[r2SCAN] CsRuIrAs₂ (I4̄m2, tetragonal): ΔEf = -0.58 eV/atom
[r2SCAN+rVV10, against HSE06's band edges] Cu2BeSiTe4 (Pc), interstitial H: donor ionization energy = 1.05 eV, acceptor ionization energy = 0.26 eV, depth ΔE of the deepest defect level from the closer of Ec and Ev = 0.26 eV, E_f(H_i⁺, EF = E_VBM) = 1.56 eV
[r2SCAN] Ti3W2PtB8 (Pmmm): volume per atom = 9.6 Å3/atom
[r2SCAN] (112̄0)-oriented Ta₄PtZn₂ surface (P6₂22, hexagonal): vacuum work function = 4.72 eV